Relaxed structures from a DFT study of Mn substituting for Co at the coincidence interface of B20 CoSi(001) with Ti-terminated TiN(111)

They can include metastable forms and reference structures, such as a clean host or a free molecule. Learned potentials proposed many of the starting structures, and made any amorphous part.

A slab (Co71MnN45Si72Ti60, net moment 12.5 μB), relaxed in r2SCAN with the first 54 atoms held:
249
Lattice="8.7644 0 0 -4.3822 13.1466 0 0 0 34.04" pbc="T T F"
N 2.917 3.534 12.516
N 0.014 3.611 12.501
N -1.472 6.168 12.519
N 1.44 6.208 12.533
N 4.38 0.949 12.618
N 1.45 0.997 12.553
N 7.294 0.954 12.572
N 5.823 3.569 12.569
N 4.365 6.162 12.551
N -0.006 8.824 12.609
N 2.901 8.774 12.597
N 5.819 8.817 12.614
N -1.475 11.44 12.634
N 4.403 11.509 12.608
N 1.457 11.472 12.668
Ti 7.329 2.768 13.596
Ti 2.895 5.268 13.582
Ti 2.973 10.552 13.641
Ti 0.004 0.122 13.714
Ti 2.877 0.099 13.688
Ti -0.015 5.352 13.735
Ti -1.472 7.897 13.672
Ti 5.854 0.094 13.85
Ti 4.371 2.693 13.777
Ti 1.453 2.789 13.754
Ti 5.835 5.296 13.75
Ti 1.444 7.903 13.841
Ti 4.337 7.865 13.765
Ti -2.953 10.542 13.784
Ti -0.01 10.596 13.877
Si 2.731 1.835 15.731
Co -0.924 4.048 15.664
Co 3.558 4.154 15.66
Si 2.69 6.474 15.738
Si 6.923 1.785 15.807
Si -1.687 6.347 15.753
Co -0.784 8.612 15.798
Co 3.519 8.699 15.791
Co -0.718 12.825 15.825
Co 3.406 12.785 15.813
Si -1.666 10.73 15.935
Si 2.469 10.727 15.968
Si 1.313 4.169 16.13
Si -3.056 12.839 16.119
Si 5.69 4.057 16.34
Si 5.723 8.518 16.328
Co 0.435 1.923 16.429
Co 0.453 6.366 16.543
Co 4.849 6.366 16.525
Si 1.326 8.508 16.544
Co 4.838 10.729 16.612
Si 1.307 12.811 16.645
Co 4.795 1.92 16.656
Co 0.402 10.696 16.824
Ti -0.01 0.081 6.525
Ti 2.912 0.081 6.527
Ti 5.834 0.082 6.527
Ti 1.451 2.716 6.506
Ti 4.373 2.715 6.508
Ti 7.296 2.717 6.51
Ti -0.01 5.357 6.502
Ti 2.912 5.357 6.504
Ti 5.835 5.36 6.505
Ti -1.471 7.991 6.52
Ti 1.449 7.993 6.52
Ti 4.374 7.992 6.521
Ti -2.931 10.608 6.531
Ti -0.01 10.608 6.534
Ti 2.913 10.611 6.536
N -0.01 1.832 7.635
N 2.916 1.831 7.636
N 5.833 1.831 7.638
N -1.472 4.468 7.623
N 1.453 4.469 7.624
N 4.373 4.469 7.624
N -0.011 7.105 7.639
N 2.912 7.105 7.637
N 5.833 7.106 7.642
N -1.47 9.73 7.661
N 1.451 9.731 7.662
N 4.371 9.729 7.66
N 2.91 12.35 7.658
N -2.928 12.35 7.658
N -0.009 12.351 7.66
Ti -0.012 3.582 8.833
Ti 2.918 3.58 8.838
Ti 5.832 3.576 8.835
Ti -1.471 6.214 8.845
Ti 1.453 6.215 8.834
Ti 4.37 6.211 8.841
Ti 4.373 0.946 8.862
Ti 7.293 0.949 8.858
Ti 1.454 0.953 8.853
Ti -2.93 8.847 8.875
Ti -0.011 8.846 8.874
Ti 2.91 8.844 8.872
Ti -1.464 11.473 8.885
Ti 1.45 11.47 8.883
Ti 4.373 11.471 8.874
N -0.009 0.074 10.124
N 2.921 0.064 10.126
N 5.829 0.068 10.136
N 1.457 2.704 10.092
N 4.378 2.698 10.097
N 7.291 2.704 10.094
N -0.01 5.345 10.091
N 2.914 5.334 10.084
N 5.83 5.337 10.091
N -1.475 7.966 10.121
N 1.448 7.971 10.124
N 4.372 7.966 10.119
N -2.929 10.591 10.14
N 2.909 10.589 10.141
N -0.009 10.589 10.152
Ti 0.006 1.829 11.339
Ti 1.438 4.448 11.306
Ti 4.392 4.443 11.346
Ti -1.482 4.471 11.341
Ti 2.917 1.825 11.356
Ti 5.827 1.813 11.358
Ti -0.004 7.092 11.363
Ti 2.906 7.094 11.361
Ti 5.819 7.078 11.369
Ti -1.464 9.723 11.417
Ti 1.437 9.722 11.421
Ti 4.372 9.714 11.395
Ti -2.937 12.325 11.366
Ti 0.008 12.326 11.438
Ti 2.908 12.355 11.401
Co 2.559 0.958 17.849
Co -1.782 5.373 17.844
Co 2.593 5.375 17.804
Co 7.02 0.998 17.944
Si -0.875 3.223 17.88
Si 3.454 3.243 17.884
Si -0.892 7.61 17.941
Si 3.506 7.627 17.927
Co -1.81 9.733 17.966
Co 2.616 9.762 18.011
Si -0.923 12.006 18.041
Si 3.509 11.986 18.013
Si 0.465 1.039 18.706
Si 0.473 5.402 18.676
Si 4.841 5.405 18.676
Si 4.836 1.047 18.781
Co 1.345 3.159 18.761
Co 5.74 3.175 18.788
Co 1.358 7.539 18.811
Co 5.729 7.534 18.799
Si 4.842 9.794 18.774
Si 0.469 9.78 18.858
Co -3.042 11.931 18.861
Co 1.355 11.948 18.903
Co -0.843 4.099 20.046
Co 3.52 4.098 20.039
Si 2.642 1.867 20.128
Si 7.049 1.874 20.143
Si -1.723 6.219 20.116
Si 2.662 6.222 20.111
Co -0.863 8.451 20.107
Co 3.536 8.458 20.104
Co -0.87 12.883 20.128
Co 3.545 12.88 20.127
Si -1.732 10.613 20.185
Si 2.671 10.624 20.198
Si 1.289 4.046 20.925
Si 5.668 4.051 20.925
Co 0.423 1.915 21.012
Co 4.792 1.916 21.006
Co 0.418 6.273 20.987
Co 4.796 6.271 20.982
Si 1.295 8.409 20.971
Si 5.672 8.412 20.961
Co 0.41 10.668 21.047
Co 4.803 10.668 21.037
Si -3.101 12.821 20.989
Si 1.282 12.822 20.998
Co 2.601 0.998 22.298
Co 6.994 0.995 22.294
Si -0.901 3.233 22.326
Si 3.471 3.232 22.322
Co -1.776 5.36 22.269
Co 2.603 5.359 22.268
Si -0.901 7.593 22.333
Si 3.483 7.594 22.334
Co -1.782 9.739 22.306
Co 2.607 9.74 22.306
Si -0.911 11.993 22.361
Si 3.485 11.995 22.366
Si 0.467 5.409 23.134
Si 4.847 5.412 23.131
Si 0.464 1.04 23.175
Si 4.845 1.041 23.152
Co 1.332 3.173 23.211
Co 5.713 3.185 23.19
Co 1.335 7.549 23.204
Co 5.717 7.552 23.199
Si 0.471 9.793 23.163
Si 4.85 9.794 23.163
Co 1.34 11.946 23.223
Co -3.051 11.951 23.233
Si 7.024 1.866 24.524
Co -0.843 4.108 24.484
Co 3.541 4.102 24.475
Si -1.731 6.244 24.531
Si 2.65 6.239 24.539
Co -0.84 8.479 24.478
Co 3.542 8.478 24.483
Co -0.845 12.877 24.492
Co 3.516 12.88 24.522
Si 2.655 1.872 24.552
Si -1.731 10.624 24.559
Si 2.651 10.621 24.568
Co 0.374 1.885 25.449
Co 4.814 1.871 25.39
Si 1.284 4.04 25.362
Si 5.665 4.038 25.36
Co 0.403 6.267 25.369
Co 4.783 6.269 25.365
Si 1.282 8.413 25.361
Si 5.67 8.412 25.362
Co 0.408 10.645 25.375
Co 4.79 10.639 25.388
Si -3.122 12.805 25.394
Si 1.283 12.818 25.373
Co 2.658 0.962 26.647
Co 2.633 5.338 26.641
Co -1.76 5.374 26.636
Co -1.729 9.703 26.65
Co 2.638 9.688 26.665
Mn 7.106 0.992 26.884
Si 3.529 3.217 26.888
Si -0.846 3.335 26.919
Si -0.859 7.572 26.924
Si 3.52 7.558 26.918
Si -0.837 11.937 26.904
Si 3.555 11.818 26.99
Co 1.333 3.14 27.523
Co 5.709 3.14 27.485
Si 4.863 5.349 27.529
Co 1.327 7.517 27.494
Co 5.706 7.507 27.49
Si 0.494 9.719 27.538
Co -3.006 11.855 27.512
Co 1.346 11.916 27.478
Si 0.662 0.91 27.645
Si 4.778 0.968 27.593
Si 0.506 5.376 27.555
Si 4.902 9.691 27.553

A slab (Co71MnN45Si72Ti60, net moment 15.5 μB), relaxed in r2SCAN with the first 54 atoms held:
249
Lattice="8.7644 0 0 -4.3822 13.1466 0 0 0 34.04" pbc="T T F"
N 2.917 3.534 12.516
N 0.014 3.611 12.501
N -1.472 6.168 12.519
N 1.44 6.208 12.533
N 4.38 0.949 12.618
N 1.45 0.997 12.553
N 7.294 0.954 12.572
N 5.823 3.569 12.569
N 4.365 6.162 12.551
N -0.006 8.824 12.609
N 2.901 8.774 12.597
N 5.819 8.817 12.614
N -1.475 11.44 12.634
N 4.403 11.509 12.608
N 1.457 11.472 12.668
Ti 7.329 2.768 13.596
Ti 2.895 5.268 13.582
Ti 2.973 10.552 13.641
Ti 0.004 0.122 13.714
Ti 2.877 0.099 13.688
Ti -0.015 5.352 13.735
Ti -1.472 7.897 13.672
Ti 5.854 0.094 13.85
Ti 4.371 2.693 13.777
Ti 1.453 2.789 13.754
Ti 5.835 5.296 13.75
Ti 1.444 7.903 13.841
Ti 4.337 7.865 13.765
Ti -2.953 10.542 13.784
Ti -0.01 10.596 13.877
Si 2.731 1.835 15.731
Co -0.924 4.048 15.664
Co 3.558 4.154 15.66
Si 2.69 6.474 15.738
Si 6.923 1.785 15.807
Si -1.687 6.347 15.753
Co -0.784 8.612 15.798
Co 3.519 8.699 15.791
Co -0.718 12.825 15.825
Co 3.406 12.785 15.813
Si -1.666 10.73 15.935
Si 2.469 10.727 15.968
Si 1.313 4.169 16.13
Si -3.056 12.839 16.119
Si 5.69 4.057 16.34
Si 5.723 8.518 16.328
Co 0.435 1.923 16.429
Co 0.453 6.366 16.543
Co 4.849 6.366 16.525
Si 1.326 8.508 16.544
Co 4.838 10.729 16.612
Si 1.307 12.811 16.645
Co 4.795 1.92 16.656
Co 0.402 10.696 16.824
Ti -0.01 0.081 6.525
Ti 2.912 0.08 6.527
Ti 5.834 0.082 6.527
Ti 1.451 2.716 6.506
Ti 4.373 2.715 6.508
Ti 7.296 2.717 6.51
Ti -0.01 5.357 6.502
Ti 2.911 5.357 6.504
Ti 5.835 5.36 6.505
Ti -1.471 7.991 6.52
Ti 1.449 7.992 6.52
Ti 4.374 7.991 6.52
Ti -2.931 10.608 6.531
Ti -0.011 10.607 6.534
Ti 2.913 10.61 6.536
N -0.01 1.831 7.635
N 2.916 1.831 7.636
N 5.833 1.831 7.638
N -1.473 4.468 7.623
N 1.453 4.469 7.624
N 4.373 4.469 7.624
N -0.011 7.105 7.639
N 2.912 7.105 7.637
N 5.833 7.106 7.642
N -1.47 9.73 7.661
N 1.451 9.73 7.662
N 4.371 9.729 7.66
N 2.91 12.35 7.658
N -2.928 12.35 7.658
N -0.009 12.35 7.66
Ti -0.012 3.582 8.833
Ti 2.917 3.58 8.838
Ti 5.832 3.575 8.835
Ti -1.471 6.214 8.845
Ti 1.453 6.214 8.834
Ti 4.37 6.211 8.841
Ti 4.373 0.946 8.862
Ti 7.293 0.949 8.858
Ti 1.454 0.953 8.853
Ti -2.93 8.847 8.875
Ti -0.011 8.846 8.874
Ti 2.909 8.844 8.872
Ti -1.464 11.473 8.884
Ti 1.45 11.469 8.883
Ti 4.373 11.471 8.874
N -0.009 0.074 10.124
N 2.921 0.064 10.126
N 5.829 0.068 10.136
N 1.457 2.704 10.092
N 4.378 2.697 10.097
N 7.291 2.704 10.094
N -0.01 5.345 10.091
N 2.914 5.334 10.084
N 5.83 5.337 10.091
N -1.475 7.966 10.121
N 1.448 7.971 10.124
N 4.372 7.966 10.118
N -2.929 10.59 10.139
N 2.908 10.589 10.141
N -0.009 10.589 10.151
Ti 0.006 1.829 11.339
Ti 1.438 4.448 11.306
Ti 4.392 4.443 11.346
Ti -1.482 4.471 11.341
Ti 2.917 1.825 11.356
Ti 5.827 1.812 11.358
Ti -0.004 7.092 11.362
Ti 2.906 7.094 11.361
Ti 5.819 7.078 11.368
Ti -1.464 9.723 11.417
Ti 1.437 9.722 11.421
Ti 4.372 9.714 11.395
Ti -2.937 12.325 11.366
Ti 0.008 12.326 11.438
Ti 2.908 12.355 11.401
Co 2.558 0.958 17.848
Co -1.781 5.373 17.844
Co 2.594 5.376 17.805
Co 7.019 0.997 17.945
Si -0.875 3.223 17.879
Si 3.454 3.244 17.883
Si -0.892 7.61 17.941
Si 3.507 7.627 17.927
Co -1.809 9.732 17.966
Co 2.616 9.761 18.011
Si -0.925 12.005 18.04
Si 3.509 11.986 18.013
Si 0.464 1.038 18.706
Si 0.474 5.403 18.675
Si 4.843 5.405 18.675
Si 4.834 1.047 18.78
Co 1.345 3.159 18.759
Co 5.74 3.174 18.788
Co 1.358 7.539 18.811
Co 5.73 7.535 18.799
Si 4.843 9.792 18.773
Si 0.468 9.779 18.857
Co -3.043 11.931 18.859
Co 1.354 11.948 18.904
Co -0.843 4.1 20.045
Co 3.52 4.1 20.038
Si 2.642 1.868 20.126
Si 7.045 1.873 20.145
Si -1.722 6.218 20.116
Si 2.663 6.223 20.112
Co -0.863 8.45 20.109
Co 3.536 8.459 20.106
Co -0.874 12.882 20.126
Co 3.54 12.879 20.128
Si -1.733 10.613 20.183
Si 2.668 10.624 20.197
Si 1.291 4.049 20.924
Si 5.67 4.05 20.925
Co 0.42 1.917 21.004
Co 4.788 1.917 21.005
Co 0.418 6.274 20.989
Co 4.799 6.271 20.983
Si 1.295 8.407 20.971
Si 5.674 8.409 20.962
Co 0.407 10.666 21.044
Co 4.802 10.668 21.039
Si -3.105 12.82 20.984
Si 1.278 12.825 20.998
Co 2.593 0.992 22.294
Co 6.991 0.996 22.297
Si -0.902 3.233 22.322
Si 3.475 3.234 22.322
Co -1.775 5.359 22.273
Co 2.61 5.364 22.27
Si -0.899 7.59 22.34
Si 3.486 7.591 22.337
Co -1.775 9.738 22.303
Co 2.603 9.735 22.304
Si -0.916 11.995 22.359
Si 3.475 11.987 22.365
Si 0.474 5.411 23.133
Si 4.849 5.408 23.131
Si 4.862 9.773 23.149
Si 0.456 1.047 23.154
Si 4.844 1.046 23.153
Co 1.339 3.182 23.195
Co 5.718 3.183 23.193
Co 5.719 7.54 23.211
Co 1.345 7.554 23.211
Si 0.465 9.788 23.162
Co 1.316 11.953 23.215
Co -3.058 11.923 23.263
Co -0.838 4.106 24.472
Co 3.545 4.11 24.478
Si -1.718 6.235 24.541
Si 2.654 6.241 24.545
Co -0.823 8.467 24.489
Co 3.563 8.501 24.492
Si 2.582 10.622 24.549
Co -0.841 12.882 24.493
Co 3.551 12.852 24.507
Si 2.652 1.878 24.553
Si 7.028 1.868 24.55
Si -1.706 10.611 24.554
Co 0.395 1.905 25.378
Co 4.783 1.895 25.38
Si 1.287 4.046 25.36
Si 5.671 4.036 25.36
Co 0.415 6.265 25.369
Co 4.78 6.273 25.378
Si 1.297 8.418 25.378
Si 5.692 8.383 25.376
Co 0.402 10.646 25.405
Si 1.272 12.81 25.388
Si -3.081 12.884 25.37
Mn 4.747 10.695 25.495
Co -1.736 5.336 26.641
Co -1.756 9.704 26.648
Co 2.646 0.982 26.671
Co 7.005 0.978 26.657
Co 2.649 5.338 26.651
Co 2.667 9.733 26.667
Si -0.867 3.199 26.925
Si 3.518 3.2 26.926
Si -0.855 7.561 26.91
Si 3.526 7.567 26.927
Si -0.883 11.963 26.928
Si 3.463 12.024 26.989
Co 1.321 3.147 27.499
Co 5.705 3.136 27.491
Si 0.5 5.35 27.53
Si 4.885 5.32 27.542
Co 1.333 7.516 27.489
Co 5.722 7.467 27.533
Co -3.076 11.878 27.463
Co 1.287 11.908 27.527
Si 0.494 0.971 27.55
Si 4.866 0.98 27.556
Si 0.498 9.717 27.567
Si 4.925 9.634 27.663

A slab (Co71MnN45Si72Ti60, net moment 10.7 μB), relaxed in r2SCAN with the first 54 atoms held:
249
Lattice="8.7644 0 0 -4.3822 13.1466 0 0 0 34.04" pbc="T T F"
N 2.917 3.534 12.516
N 0.014 3.611 12.501
N -1.472 6.168 12.519
N 1.44 6.208 12.533
N 4.38 0.949 12.618
N 1.45 0.997 12.553
N 7.294 0.954 12.572
N 5.823 3.569 12.569
N 4.365 6.162 12.551
N -0.006 8.824 12.609
N 2.901 8.774 12.597
N 5.819 8.817 12.614
N -1.475 11.44 12.634
N 4.403 11.509 12.608
N 1.457 11.472 12.668
Ti 7.329 2.768 13.596
Ti 2.895 5.268 13.582
Ti 2.973 10.552 13.641
Ti 0.004 0.122 13.714
Ti 2.877 0.099 13.688
Ti -0.015 5.352 13.735
Ti -1.472 7.897 13.672
Ti 5.854 0.094 13.85
Ti 4.371 2.693 13.777
Ti 1.453 2.789 13.754
Ti 5.835 5.296 13.75
Ti 1.444 7.903 13.841
Ti 4.337 7.865 13.765
Ti -2.953 10.542 13.784
Ti -0.01 10.596 13.877
Si 2.731 1.835 15.731
Co -0.924 4.048 15.664
Co 3.558 4.154 15.66
Si 2.69 6.474 15.738
Si 6.923 1.785 15.807
Si -1.687 6.347 15.753
Co -0.784 8.612 15.798
Co 3.519 8.699 15.791
Co -0.718 12.825 15.825
Co 3.406 12.785 15.813
Si -1.666 10.73 15.935
Si 2.469 10.727 15.968
Si 1.313 4.169 16.13
Si -3.056 12.839 16.119
Si 5.69 4.057 16.34
Si 5.723 8.518 16.328
Co 0.435 1.923 16.429
Co 0.453 6.366 16.543
Co 4.849 6.366 16.525
Si 1.326 8.508 16.544
Co 4.838 10.729 16.612
Si 1.307 12.811 16.645
Co 4.795 1.92 16.656
Co 0.402 10.696 16.824
Mn 7.293 0.991 4.392
Ti 2.912 0.079 6.524
Ti 1.432 2.705 6.489
Ti 4.393 2.704 6.491
Ti 7.297 2.707 6.542
Ti -0.013 5.354 6.499
Ti 2.911 5.356 6.492
Ti 5.838 5.356 6.502
Ti -1.471 7.989 6.511
Ti 1.453 7.991 6.512
Ti 4.371 7.99 6.512
Ti -2.937 10.61 6.527
Ti -0.005 10.611 6.53
Ti 2.913 10.63 6.526
Ti -0.021 0.092 6.556
Ti 5.845 0.093 6.557
N 2.916 1.837 7.62
N -1.472 4.479 7.628
N 1.455 4.463 7.613
N 4.372 4.464 7.613
N -0.01 7.103 7.634
N 2.913 7.102 7.632
N 5.832 7.103 7.637
N -0.007 1.835 7.653
N 5.831 1.834 7.656
N -1.47 9.732 7.653
N 1.454 9.731 7.654
N 4.368 9.729 7.652
N -2.92 12.347 7.657
N -0.017 12.347 7.659
N 2.91 12.348 7.675
Ti -0.011 3.588 8.839
Ti 2.917 3.578 8.827
Ti 5.83 3.581 8.84
Ti -1.471 6.215 8.844
Ti 1.454 6.214 8.827
Ti 4.37 6.211 8.834
Ti 4.367 0.944 8.865
Ti 7.293 0.95 8.884
Ti 1.459 0.952 8.855
Ti -2.931 8.846 8.869
Ti -0.01 8.844 8.869
Ti 2.909 8.844 8.866
Ti -1.465 11.473 8.88
Ti 1.447 11.466 8.888
Ti 4.376 11.468 8.88
N -0.006 0.072 10.131
N 2.921 0.062 10.128
N 5.826 0.066 10.142
N 1.458 2.704 10.09
N 4.377 2.698 10.095
N 7.29 2.709 10.1
N -0.008 5.349 10.091
N 2.914 5.334 10.079
N 5.829 5.34 10.091
N -1.475 7.967 10.118
N 1.448 7.971 10.12
N 4.372 7.966 10.115
N -2.928 10.587 10.14
N 2.908 10.588 10.139
N -0.01 10.586 10.151
Ti 0.007 1.829 11.341
Ti 1.439 4.447 11.303
Ti 4.392 4.443 11.344
Ti -1.482 4.471 11.341
Ti 2.916 1.827 11.353
Ti 5.826 1.813 11.36
Ti -0.004 7.092 11.361
Ti 2.906 7.094 11.359
Ti 5.819 7.078 11.367
Ti -1.464 9.722 11.414
Ti 1.437 9.721 11.419
Ti 4.371 9.713 11.393
Ti -2.937 12.325 11.364
Ti 0.008 12.326 11.438
Ti 2.908 12.354 11.403
Co 2.56 0.958 17.848
Co -1.782 5.374 17.844
Co 2.592 5.376 17.805
Co 7.019 0.999 17.944
Si -0.874 3.224 17.88
Si 3.455 3.244 17.884
Si -0.892 7.61 17.942
Si 3.506 7.627 17.927
Co -1.811 9.731 17.966
Co 2.616 9.761 18.011
Si -0.923 12.006 18.041
Si 3.509 11.986 18.012
Si 0.465 1.039 18.704
Si 0.473 5.402 18.677
Si 4.842 5.404 18.677
Si 4.836 1.047 18.781
Co 1.345 3.16 18.76
Co 5.741 3.174 18.788
Co 1.358 7.538 18.812
Co 5.729 7.532 18.801
Si 4.842 9.793 18.773
Si 0.468 9.779 18.857
Co -3.041 11.931 18.858
Co 1.355 11.948 18.902
Co -0.843 4.098 20.048
Co 3.522 4.099 20.039
Si 2.645 1.869 20.124
Si 7.049 1.876 20.143
Si -1.723 6.217 20.119
Si 2.662 6.222 20.113
Co -0.865 8.449 20.107
Co 3.536 8.457 20.105
Co -0.869 12.883 20.128
Co 3.544 12.882 20.124
Si -1.733 10.613 20.185
Si 2.67 10.624 20.195
Si 1.288 4.048 20.924
Si 5.67 4.049 20.929
Co 0.429 1.917 21.011
Co 4.789 1.918 21.01
Co 0.416 6.273 20.992
Co 4.797 6.271 20.988
Si 1.292 8.408 20.972
Si 5.672 8.411 20.962
Co 0.409 10.666 21.044
Co 4.802 10.67 21.037
Si -3.103 12.82 20.983
Si 1.281 12.821 20.998
Co 2.589 0.992 22.298
Co 6.987 0.999 22.284
Si -0.907 3.221 22.334
Si 3.478 3.234 22.325
Co -1.778 5.354 22.277
Co 2.601 5.358 22.271
Si -0.904 7.593 22.339
Si 3.481 7.594 22.337
Co -1.784 9.74 22.307
Co 2.599 9.741 22.302
Si -0.904 11.993 22.361
Si 3.478 11.998 22.358
Si 0.464 5.41 23.14
Si 4.851 5.411 23.137
Si 4.853 1.041 23.153
Si 0.45 1.051 23.176
Co 1.332 3.179 23.199
Co 5.727 3.169 23.205
Co 1.331 7.553 23.206
Co 5.717 7.554 23.204
Si 0.465 9.8 23.169
Si 4.848 9.798 23.158
Co -3.039 11.957 23.234
Co 1.332 11.952 23.226
Si 2.647 1.876 24.547
Co -0.848 4.099 24.482
Co 3.54 4.107 24.47
Si -1.74 6.238 24.545
Si 2.645 6.242 24.541
Co -0.853 8.486 24.483
Co 3.536 8.486 24.478
Co -0.835 12.886 24.483
Co 3.512 12.871 24.494
Si 7.003 1.825 24.645
Si -1.731 10.634 24.562
Si 2.634 10.625 24.552
Co 0.385 1.905 25.413
Co 4.794 1.881 25.371
Si 1.279 4.04 25.366
Si 5.663 4.034 25.368
Co 0.39 6.27 25.366
Co 4.778 6.271 25.362
Si 1.272 8.421 25.361
Si 5.66 8.424 25.364
Co 0.394 10.664 25.381
Co 4.776 10.661 25.363
Si -3.132 12.85 25.372
Si 1.361 12.875 25.429
Co 2.686 0.965 26.63
Co 2.635 5.344 26.639
Co 2.628 9.709 26.645
Co -1.741 5.351 26.651
Co -1.758 9.736 26.66
Si 3.459 11.965 26.811
Si 3.531 3.204 26.902
Si -0.88 7.582 26.915
Si 3.506 7.571 26.908
Si -0.871 11.972 26.93
Si -0.866 3.19 26.968
Si 4.993 0.959 27.499
Co 1.341 3.155 27.515
Co 5.713 3.174 27.485
Si 0.494 5.351 27.529
Si 4.874 5.361 27.524
Co 1.311 7.514 27.485
Co 5.692 7.527 27.483
Si 0.484 9.718 27.535
Si 4.856 9.726 27.522
Co -3.112 11.944 27.482
Co 1.331 11.879 27.466
Si 0.658 1.009 27.582
